Calculated properties

| Formula | Space group | Functional | Energy separation between the two highest valence bands [eV] |
|---|---|---|---|
| C7H11Cl4N2Sb | C2/c | r²SCAN+rVV10 | 0.01 |